DFT results

* Ti6ZnSn [P4/mmm, #123], -1% [001] uniaxial strain: vdW-DF3-opt1 calculated energy band gap 0.00 eV